Computed values

| formula | symmetry | functional | frequency of the lowest Γ-point optical mode (negative values denote imaginary frequencies) [1/cm] | mean κ_lat (T = 300 K) [W m⁻¹ K⁻¹] | lattice thermal conductivity perpendicular to the c axis at room temperature [W m⁻¹ K⁻¹] | κ_ph ∥ c at room temperature [W m⁻¹ K⁻¹] | direction-averaged lattice contribution to the thermal conductivity at room temperature with every element isotopically pure [W m⁻¹ K⁻¹] |
|---|---|---|---|---|---|---|---|
| rhombohedral In2Al3As4P | R3m | PET-OMAD-S (machine-learned potential) | 33.77 | 15.72 | 18.89 | 9.396 | 15.74 |